Calculated properties

clean copper (111) versus OH-terminated amorphous SiO<sub>2</sub> (4.1 OH/nm²), initial uptake of HfI4 after the inhibitor (dimethylamino)trimethylsilane (100 Pa; a full layer wherever it stays), precursor at 10 Pa by transition-state theory on r2SCAN+rVV10 (no better than guessing on published processes) (remark: this method missed its lab check on sticking probabilities; first steps on ideal surfaces, not a film's selectivity; one patch of a glass that a learned potential made; the reference surface relaxed to a lower form; the slab has a lower form; this approach missed its lab check on selectivity; uptake on Cu(111) may be too high; uptake on SiO2 may be too high) -> log10 of the uptake rate on Cu(111) over that on SiO2 (150 °C) 22.7, log10 of the uptake rate on Cu(111) over that on SiO2 (250 °C) 19.3